{"compound": "CH2CH2OH adsorbed on the Ir(111) surface with 1.9 preadsorbed Cp ligands per nm²", "system": "1.61 nm² cell", "method": "rev-vdW-DF2", "remark": "the layer has a lower arrangement that the search missed", "net Bader charge on the adsorbate [e]": -0.15, "work function change on adsorption [eV]": -0.19, "highest harmonic wavenumber of the adsorbate [cm-1]": 3444}
{"compound": "atomic I adsorbed on Rh(111) precovered with 1.9 (MeCp) per nm²", "system": "1.57 nm² cell", "method": "rev-vdW-DF2", "net Bader charge on the adsorbate [e]": -0.13, "work function change on adsorption [eV]": 0.00, "highest harmonic wavenumber of the adsorbate [cm-1]": 116}